Simulation summary

According to r2SCAN+D3(BJ), a 2D form of indium monosulfide (+1.5% uniaxial strain along a shortest lattice vector) has an E<sub>vac</sub> − E<sub>VBM</sub> of 6.64 eV.
At the DFT (LDA) level, a 2D form of Se1 Te1 W1 (+2.4% biaxial strain in its plane) (remark: doubtful) shows an E<sub>vac</sub> − E<sub>VBM</sub> of 5.63 eV.
At the DFT-r2SCAN level, a 2D form of nickel bromide shows an E<sub>vac</sub> − E<sub>VBM</sub> of 6.66 eV.
At the DFT-PBEsol level, a 2D form of bismuth sulfide (on the lattice of Bi2Se3) shows an E<sub>vac</sub> − E<sub>VBM</sub> of 6.47 eV.
At the DFT-PBEsol level, a sheet of CuBr (on the lattice of CuI) shows an E<sub>vac</sub> − E<sub>VBM</sub> of 5.25 eV.
According to DFT-PBE, a sheet of MoO3 (-1% uniaxial strain in its plane, at right angles to a shortest lattice vector) has an E<sub>vac</sub> − E<sub>VBM</sub> of 8.41 eV.
At the optB88-vdW level, a 2D form of Hf1 Se1 Te1 (+3.6% biaxial strain in its plane) shows an E<sub>vac</sub> − E<sub>VBM</sub> of 5.26 eV.
According to HSE06@PBE, a 2D form of ordered InSe<sub>0.75</sub>S<sub>0.25</sub> (+1% biaxial strain in its plane) (remark: doubtful) has an E<sub>vac</sub> − E<sub>VBM</sub> of 6.37 eV.
At the DFT (LDA) level, a 2D form of B1 C1 Ga1 O1 (remark: doubtful) shows an E<sub>vac</sub> − E<sub>VBM</sub> of 6.63 eV.
According to RPBE, a 2D form of ordered W<sub>0.5</sub>Mo<sub>0.5</sub>S<sub>2</sub> (+0.75% biaxial strain in its plane) has an E<sub>vac</sub> − E<sub>VBM</sub> of 5.56 eV.
According to DFT-r2SCAN, a 2D form of Hf1 S1 Se1 (remark: doubtful) has an E<sub>vac</sub> − E<sub>VBM</sub> of 6.12 eV.
According to LAK, a 2D form of vanadium(III) bromide (+0.5% biaxial strain in its plane) has an E<sub>vac</sub> − E<sub>VBM</sub> of 6.28 eV.
At the DFT-r2SCAN level, a 2D form of ordered In<sub>0.5</sub>Ga<sub>0.5</sub>S<sub>0.5</sub>Se<sub>0.5</sub> (-0.5% biaxial strain in its plane) shows an E<sub>vac</sub> − E<sub>VBM</sub> of 6.24 eV.
According to DFT-HSE06, a 2D form of Sb2 Sn1 Te4 (remark: doubtful: the step to a band edge, which was taken from another method's bands, may not hold here) has an E<sub>vac</sub> − E<sub>VBM</sub> of 5.10 eV.
At the DFT-HSE06 level, a 2D form of S4 Sn1 Ti1 (on the lattice of TiSnSe4) shows an E<sub>vac</sub> − E<sub>VBM</sub> of 7.05 eV.
At the RPBE level, a 2D form of ordered Sn<sub>0.5</sub>Ge<sub>0.5</sub>O (remark: doubtful) shows an E<sub>vac</sub> − E<sub>VBM</sub> of 5.48 eV.
At the DFT-PBEsol level, a 2D form of Bi4 Sb2 Te9 (-0.5% biaxial strain in its plane) shows an E<sub>vac</sub> − E<sub>VBM</sub> of 5.13 eV.
At the WC level, a 2D form of Bi1 Sb3 Se6 (+0.75% biaxial strain in its plane) shows an E<sub>vac</sub> − E<sub>VBM</sub> of 5.70 eV.
According to DFT (LDA), a 2D form of S4 Sn1 Zr1 has an E<sub>vac</sub> − E<sub>VBM</sub> of 6.67 eV.
At the rSCAN level, a 2D form of Ga1 Se1 Te1 Tl1 (remark: doubtful) shows an E<sub>vac</sub> − E<sub>VBM</sub> of 5.35 eV.
According to DFT-PBE, a 2D form of indium(III) telluride (on the lattice of Sb2Te3) has an E<sub>vac</sub> − E<sub>VBM</sub> of 4.71 eV.
At the DFT-PBE level, a sheet of WMoTe4 (+2% biaxial strain in its plane) shows an E<sub>vac</sub> − E<sub>VBM</sub> of 4.81 eV.
According to DFT-PBEsol, a 2D form of ordered In<sub>0.5</sub>Ga<sub>0.5</sub>S (+0.5% uniaxial strain along a shortest lattice vector) has an E<sub>vac</sub> − E<sub>VBM</sub> of 6.20 eV.
According to HSE06@PBE, a 2D form of Bi2 Se1 Te2 (remark: doubtful) has an E<sub>vac</sub> − E<sub>VBM</sub> of 6.19 eV.